{"compound": "Zr2WSi2", "space_group": "P4/mbm", "method": "DFT (r2SCAN)", "S-wave velocity of the polycrystalline material [km s⁻¹]": 3.755, "Debye temperature from elastic wave velocities [K]": 481.6}
{"compound": "FeRu3P4", "space_group": "C2", "method": "DFT (r2SCAN)", "S-wave velocity of the polycrystalline material [km s⁻¹]": 2.551, "Debye temperature from elastic wave velocities [K]": 363.6}
{"compound": "Ti2Au2AlGa3", "space_group": "Fmmm", "method": "PET-MAD-S 1.6 (machine-learned potential)", "S-wave velocity of the polycrystalline material [km s⁻¹]": 2.250, "Debye temperature from elastic wave velocities [K]": 298.6}
{"compound": "Zn2Ge2Sb3P", "space_group": "C2", "method": "DFT-PBEsol", "S-wave velocity of the polycrystalline material [km s⁻¹]": 2.447, "Debye temperature from elastic wave velocities [K]": 274.5}
{"compound": "HfZr2O", "space_group": "C2", "method": "MACE-MPA-0 (machine-learned potential)", "S-wave velocity of the polycrystalline material [km s⁻¹]": 2.734, "Debye temperature from elastic wave velocities [K]": 348.4}
{"compound": "Zr2TiV6Mn3", "space_group": "Immm", "method": "DFT-PBEsol", "S-wave velocity of the polycrystalline material [km s⁻¹]": 2.571, "Debye temperature from elastic wave velocities [K]": 360.3}
{"compound": "Y2Ti2Ga2B", "space_group": "C2/m", "method": "DFT-PBEsol", "S-wave velocity of the polycrystalline material [km s⁻¹]": 2.757, "Debye temperature from elastic wave velocities [K]": 341.1}
{"compound": "Ca2Sc2AlSe6", "space_group": "C2/m", "method": "PET-MAD-S 1.6 (machine-learned potential)", "S-wave velocity of the polycrystalline material [km s⁻¹]": 2.931, "Debye temperature from elastic wave velocities [K]": 333.4}
{"compound": "FeNi2", "space_group": "P-62m", "method": "DFT-PBEsol", "S-wave velocity of the polycrystalline material [km s⁻¹]": 2.990, "Debye temperature from elastic wave velocities [K]": 452.8}
{"compound": "Ru2Pd2SbAs", "space_group": "P-4m2", "method": "DFT (r2SCAN)", "S-wave velocity of the polycrystalline material [km s⁻¹]": 2.394, "Debye temperature from elastic wave velocities [K]": 310.7}
{"compound": "Y2Ni2AlGa3", "space_group": "Cm", "method": "MACE-MPA-0 (machine-learned potential)", "S-wave velocity of the polycrystalline material [km s⁻¹]": 2.676, "Debye temperature from elastic wave velocities [K]": 341.4}
{"compound": "Pt8SeS7", "space_group": "P1", "method": "PET-OMat-S (machine-learned potential)", "S-wave velocity of the polycrystalline material [km s⁻¹]": 2.122, "Debye temperature from elastic wave velocities [K]": 271.5}
{"compound": "Be2Cd2Sn3PbAs8", "space_group": "C2", "method": "PET-OMAD-S (machine-learned potential)", "S-wave velocity of the polycrystalline material [km s⁻¹]": 2.119, "Debye temperature from elastic wave velocities [K]": 240.8}
{"compound": "InGa2Al3SbP5", "space_group": "R3", "method": "PET-OMAD-S+D3(BJ) (machine-learned potential)", "S-wave velocity of the polycrystalline material [km s⁻¹]": 3.065, "Debye temperature from elastic wave velocities [K]": 365.0}
{"compound": "Pt3Ti2NiAl9", "space_group": "R3", "method": "SevenNet-l3i5 (machine-learned potential)", "S-wave velocity of the polycrystalline material [km s⁻¹]": 2.162, "Debye temperature from elastic wave velocities [K]": 284.9}
{"compound": "Zn2CdHgTe2Se2", "space_group": "C2", "method": "SevenNet-0+D3(BJ) (machine-learned potential)", "S-wave velocity of the polycrystalline material [km s⁻¹]": 1.373, "Debye temperature from elastic wave velocities [K]": 151.3}